Simulation summary

Compound	Space group	measured	Method	Remark	ΔH<sub>f</sub> [eV per atom]
silver dicyanamide (AgC<sub>2</sub>N<sub>3</sub>)	#63	-	LDA	doubtful: it includes the strain energy of another functional's geometry	0.3
CaAgSb	F-43m	-	r2SCAN	-	-0.7
TaNb<sub>2</sub>VN<sub>4</sub>	#25	-	PBEsol	-	-1.3
In<sub>3</sub>AlGa<sub>2</sub>Sb<sub>6</sub>	#157	-	AM05	-	-0.1
SnHfO<sub>3</sub>	#167	-	LDA	-	-2.9
Ni2Si	Pmmn	Ni2Si (orthorhombic, Pnma): formation enthalpy -34.1 kcal/mol (298 K)	AM05	-	-0.6
NaAgGe<sub>2</sub>H<sub>6</sub>	#6	-	LDA	-	0.0
ordered Rb<sub>2</sub>PdSe<sub>0.5</sub>S<sub>1.5</sub>	#8	-	PBEsol	-	-0.9
MgScAu<sub>2</sub>Si<sub>2</sub>	#187	-	SCAN	doubtful: it includes the strain energy of another functional's geometry	-0.7
Ti<sub>3</sub>Cu<sub>2</sub>Pd	#123	-	PBEsol	-	-0.2
TiV3C2N2	I4/mmm	-	r2SCAN	-	-1.0
ZnInAlS4	I-4	-	HSE06	-	-1.0
CoRhF<sub>6</sub>	#148	-	HSE06	-	-2.0
NiGaF6	R-3	-	WC	doubtful: it includes the strain energy of another functional's geometry	-2.1
Mg8In	I4/mmm	-	LDA	doubtful: it includes the strain energy of another functional's geometry	0.0
Ag<sub>3</sub>VS<sub>3</sub>Se	#160	-	HSE06	-	-0.5
InSbS<sub>4</sub>	#82	-	r2SCAN	-	-0.3
Y2OS2	Cmc21	-	MACE-MPA-0+D3(BJ) (machine-learned potential)	-	-2.8
LaAg<sub>2</sub>InO<sub>4</sub>	#164	-	SCAN	doubtful: it includes the strain energy of another functional's geometry	-1.8
ordered TlGaS<sub>1.5</sub>Se<sub>0.5</sub>	#160	-	SevenNet-l3i5+D3(BJ) (machine-learned potential)	-	-0.4
CuSiS<sub>3</sub>	#12	-	HSE06	doubtful: it includes the strain energy of another functional's geometry	-0.5
YHf<sub>2</sub>Rh<sub>3</sub>	#123	-	r2SCAN	-	-0.9
InGa<sub>3</sub>BSb<sub>5</sub>	#160	-	rMS-RPBEl	-	0.1
Ca<sub>3</sub>Nb<sub>2</sub>O<sub>8</sub>	#166	-	vdW-DF2	-	-3.3